Simulation summary

Within DFT (PBEsol), defect zinc-blende Si₃P₄ is found to have a computed band gap of 0.17 eV.
Within optB88-vdW, niobium nickel aluminum germanide (Nb₂Ni₄Al₃Ge₃) in I4/mmm, No. 139 (at 20 GPa) is found to have a computed band gap of 0.00 eV.
lead mercury telluride (PbHgTe₂) in Pmn2₁, No. 31 (at 1 GPa) was studied in r2SCAN meta-GGA, where its computed band gap equals 0.27 eV.
Na3TeF in Pm-3m (at 2 GPa) was studied in B1WC, where its computed band gap equals 3.52 eV.
Within HSE06 hybrid DFT, sodium lithium fluoride (NaLi₂F₃) in Immm, No. 71 is found to have a computed band gap of 9.09 eV.
Within GLLB-SC, low-pressure magnesium boron nitride is found to have a computed band gap of 3.46 eV.
Within HSE06 hybrid DFT, In₄AsPSb₂ in I4̄, No. 82 (+2% uniaxial strain along [001], other dimensions held) is found to have a computed band gap of 0.39 eV.
YAg₂Al intermetallic in Fm3̄m, No. 225 was studied in r2SCAN meta-GGA, where its computed band gap equals 0.00 eV.